HSE03 gives AlCdIr2 in P4/mmm (remark: without LO-TO splitting) a highest Γ-point phonon frequency of 353 cm-1.
HSE06 predicts that Zn2MgO3 in Immm has a crystal density of 5.272 g/cm³, a mean NN distance of 1.957 Å, a lattice parameter along the a axis of 2.933 Å, a length of lattice vector b of 4.504 Å, a c of 9.684 Å and a mean distance between the magnesium site and the 8 closest atoms of 2.432 Å.
r²SCAN gives VTiGe in P4/nmm an E_form of -0.64 eV per atom.
HSE06 gives WZnS4 in C2/c a theoretical minimum direct band gap of 0.356 eV.
r²SCAN predicts that VHfN2 in P-6 (in the NbVN2 lattice) has an electron-phonon resistivity at 300 K of 57.1 μΩ cm.
HSE06+D3 gives Cl3F in Cmc21 (at a pressure of 4 GPa) a theoretical band gap E_g of 3.93 eV.
HSE06 predicts that WNb5 in C2/m has a theoretical band gap E_g of 0.00 eV.
MACE-MPA-0 (machine-learned potential) predicts that Ag2GeSn in P4/mmm has a C44 of 4.34 GPa, a ν_VRH of 0.439, a polycrystalline longitudinal elastic wave velocity v_l of 2.944 km/s, a polycrystalline transverse sound velocity of 0.970 km/s and an elastic-constant Debye temperature T_D of 119.8 K.
r²SCAN predicts that TaPtGa in P63/mmc has an electronic density of states near the Fermi level (within about 0.2 eV) of 0.645 states/eV per atom.
MACE-MPA-0 (machine-learned potential) gives NiSi2 in Fm-3m (-1% biaxial strain in the (001) plane) a lowest optical phonon frequency at Γ (imaginary shown as negative) of 261.0 cm-1.
PBEsol gives Ni3IrHf2 in R-3m (remark: without LO-TO splitting) a highest Γ-point phonon frequency of 349 cm-1.
PET-MAD-S 1.6 (machine-learned potential) gives ZnRhSr in P4/nmm an E_form of -0.38 eV per atom.
PET-OMat-S (machine-learned potential) gives MoHfGe2 in Imm2 (remark: without LO-TO splitting) a highest Γ-point phonon frequency of 261 cm-1.
SG4 gives Rb2SeBr4 in I4/mmm (-1% biaxial strain in the (110) plane) (remark: without LO-TO splitting) a highest Γ-point phonon frequency of 183 cm-1.
PBEsol gives BiCdNa in F-43m a polycrystalline longitudinal elastic wave velocity v_l of 2.795 km/s, a polycrystalline transverse sound velocity of 1.488 km/s and an elastic-constant Debye temperature T_D of 160.5 K.
HSE06 predicts that YRhIn2 in Cmcm (+1.6% biaxial strain in the (100) plane, other dimensions held) has a lowest optical phonon frequency at Γ (imaginary shown as negative) of 78.58 cm-1.